## LiY2AuO2Te2 (space group P-4m2), uniaxial [100] strain of +0.8%
PET-OMat-S (machine-learned potential) results
E(ε) − E(0): 0.382 meV/atom
uniaxial stress (tension positive): 0.755 GPa